Computed values

Within GFN1-xTB (tight binding), ZrS2 [P63/mmc] (remark: doubtful: it relaxed to a cell whose proportions differ from the given one's by over 8%) is found to have an energy relative to the Fm-3m structure of 196.5 meV/atom.